Calculated properties

Compound & Symmetry & Method & Minimum manganese–chlorine bond distance d$_{min}$ [Å] & Minimum cadmium–chlorine bond distance d$_{min}$ [Å] & Minimum thallium–chlorine bond distance d$_{min}$ [Å] \\
\hline
Tl$_3$CdMn$_2$Cl$_9$ & #164 & r2SCAN+U+rVV10 & 2.49 & 2.58 & 3.55 \\